According to PBEsol, Co3 Ni1 Ta2 [R-3m] has a computed band gap E_g of 0.0 eV.

At the rev-vdW-DF2 level, Pd5 Ta1 [Cmmm] shows a computed band gap E_g of 0.0 eV.

According to LDA, Li2Tl2STe3 [C2] (+1% biaxial strain in the (001) plane, other dimensions held) has a computed band gap E_g of 0.6 eV.

According to r²SCANh, Li1 S1 [P-1] has a computed band gap E_g of 2.7 eV.